Calculated properties

[optB88-vdW//rev-vdW-DF2] SiH3SiH2 adsorbed on Co/Si-terminated CoSi(100) precovered with 0.6 iPr-dad per nm², 1.56 nm² cell, iPr-dad: 1,4-diisopropyl-1,4-diazabutadiene (remark: the same calculation in rev-vdW-DF2 missed its lab check on clean surfaces; the clean surface's cell may differ in width): adsorption energy relative to that on the clean surface (positive = destabilized) = -0.21 eV
[LAK on r²SCAN geometries] a-In–Ga–Zn–O with cation ratio In:Ga:Zn = 1:4:1, O atom (bonded to 1 In and 2 Ga; 2.96 Å from the defect) at interstitial H (charge -1; as a hydroxyl; nearest metals Ga at 2.5 Å, In at 2.7 Å, In at 2.8 Å, In at 3.2 Å and Ga at 3.2 Å) (remark: such values missed their lab check; a learned potential made the glass; metals trap two of the electrons, and in HSE06 such forms are almost never as stable as charge +1): ¹⁷O QCC (C_Q) = 5.11 MHz
[RPBE//rev-vdW-DF2] surface reaction AlCl3(ads) → AlCl2(ads) + Cl(ads) on RhAl(110) (Al/Rh termination, Al precoverage 15.8 nm⁻²), in-plane cell area 1.01 nm² (remark: the surface itself rearranges; the clean surface's value is doubtful): transition-state energy relative to that on the clean surface, both referenced to the gas phase = -0.11 eV
[r²SCAN on HSE06 geometries] ferroelectric orthorhombic HfO2, Al_Hf-Sc_Hf associate, charge -1, spin 1/2, about C1 symmetry, nucleus: O with 1 Sc at 2.04 Å and 2 Hf at 2.09 to 2.15 Å, 2.81 Å from the atom with the most spin (remark: this charge is never the stable one; the electron may be partly the host's own): ¹⁷O NQCC = 1.47 MHz, spin density integrated over the atom's Voronoi cell = 0.043 electrons
[harmonic transition-state theory on rev-vdW-DF2] NH3* dissociation to NH2* and H* on the PhEt-covered Mo(321) surface (1.2 PhEt/nm²), 1.67 nm² cell, PhEt: ethylbenzene (remark: this method missed its lab check on clean surfaces' barriers): 200 °C forward rate constant, log10(k/s⁻¹) = 7.6, 300 °C forward rate constant, log10(k/s⁻¹) = 8.3, 400 °C forward rate constant, log10(k/s⁻¹) = 8.8, base-10 logarithm of the per-site reverse rate constant in s⁻¹ at 300 °C and unit coverages = -4.5
[r²SCAN-D4/SMD//B3LYP-D4] Zn–S bond oxidation in Zn(OH)(H2O)2-SH (ZnS cluster model) by aqueous H2O2, multistep oxidation in 1 M etchant with 3 extra explicit solvent waters (remark: this method missed its lab check; the change with temperature is unreliable; the metal has fewer neighbors than in many solids, so may react far more easily than its film; the metal may hold too few waters; ωB97M-V's barriers on metals are below measured ones): lg(k/s⁻¹) per bond from Eyring theory at 80 °C and c(etchant) = 1 mol/L = 2.3
[HISS] cubic Y2O3 (Ia-3, No. 206), Mn atom occupying an Y lattice site, at the Y site with 6 O neighbors (average distance 2.28 Å), spin moment 4 μB in the 0 charge state and 5 μB in the -1 charge state: mass-weighted lattice relaxation ΔQ between the 0 and -1 charge states = 3.14 amu^½ Å, maximum ionic displacement between the 0 and -1 charge states = 0.30 angstrom
[ωB97M-V/SMD//B3LYP-D4 with 12 explicit outer waters] one-electron reduction of aqueous [TiCl5(H2O)]⁻ to [TiCl5(H2O)]²⁻ (remark: the method's mean absolute error on like measurements is 0.19 V): standard potential E° vs. SHE = 0.63 V
[r²SCAN] amorphous In-Ga-Zn oxide (In:Ga:Zn = 2:1:3), O atom (bonded to 2 In and 2 Zn; 3.30 Å from the defect) at interstitial H (charge +1; as a hydroxyl; nearest metals Ga at 2.5 Å, In at 2.5 Å, Ga at 2.8 Å, Zn at 2.9 Å and In at 2.9 Å) (remark: not checked against measurements; a learned potential made the glass; without the cell's charged background, about 0.2 eV higher per unit of positive charge; with the core hole its sign may differ): ΔEB(O 1s, initial state) with respect to the pristine-film O average = -0.04 eV, initial-state ΔBE(O 1s) vs. the same atom without the defect = 0.41 eV
[GGA-PBEsol] SrZrO3 (perovskite, 8 f.u.) with Mg-for-Zr substitution (×1) and O vacancy (×1), zero-stress geometry in P1, lowest-energy atomic arrangement found, axes chosen so that apc ≤ bpc ≤ cpc (remark: not checked against measurements): lattice parameter along the a axis = 4.078 angstrom, unit-cell edge length b = 4.079 angstrom, cell length c = 4.083 angstrom, cell volume divided by the number of formula units = 67.92 Å^3, average cation–anion–cation bond angle between linked octahedra = 155.7 °, largest departure of a unit-cell angle from 90° = 0.4 °
[r²SCAN+rVV10] bare Rh(111) surface, band of the antisymmetric C-H stretch of CH3 bonded to In (4 modes per cell) at the reacting site after the step InMe3 → InMe2* + Me*, in-plane cell area of 1.0 nm² (remark: not checked against measurements; the product may have lower forms): infrared intensity per cell for polarization perpendicular to the surface = 6.6 km/mol
[r²SCAN+rVV10] polar orthorhombic (Pca21) HfO2 with Ti on 12.5% of the cation sites, (001) film at +2% biaxial strain, one quasi-random Hf28Ti4O64 cell, uniform polarization reversal with the polar and spacer layers swapping roles (remark: this method missed its lab check; the path passes a structure below both polar states; real films switch at far lower fields): intrinsic Ec from the steepest slope of the path (forward) = 29.2 MV/cm, intrinsic switching field from the maximum slope of the energy path, backward = 28.0 MV/cm